First-principles data

compound, symmetry, system, theory, remark, top zone-centre optical mode [1/cm]
CoPt₂Cu₂, R3m, -, PET-OMat-S (machine-learned potential), without LO-TO splitting, 255
InB₂AsBi₂, Cm, -, PET-OMAD-S (machine-learned potential), without LO-TO splitting, 604
B2 MgAg, Pm-3m, -, GGA-PBEsol, without LO-TO splitting, 210
SrScGeH, P-6m2, -, GGA-PBEsol, without LO-TO splitting, 801
ordered Cu₂Sb₀.₂₅As₀.₇₅, Amm2, -, PET-OMAD-S (machine-learned potential), without LO-TO splitting, 236
TaCo₂Cu, P3m1, -, MACE-MPA-0 (machine-learned potential), without LO-TO splitting, 231
ordered AlSb₀.₂₅As₀.₇₅, P-43m, +0.75% isotropic strain within the (001) plane, MACE-MPA-0+D3(BJ) (machine-learned potential), without LO-TO splitting, 337
delta-vanadium nitride, -, -, TPSS, without LO-TO splitting, 417
SnGe2O6, C222, on the lattice of TiGe2O6, GGA-PBEsol, without LO-TO splitting, 1032
antiperovskite La₃InN, -, -, GGA-PBE, without LO-TO splitting, 291
ZrTaSi₂, R-3m, -, GGA-PBE, without LO-TO splitting, 361
L21 AuAgZn₂, -, -, SevenNet-l3i5 (machine-learned potential), without LO-TO splitting, 139